First-principles data

Crystal	Space group	Case	Method	Electron effective mass m* [m_0]
Ag2KPS4	I-42m	biaxial ε∥ = +1%, (100) plane	DFT (PBEsol)	0.23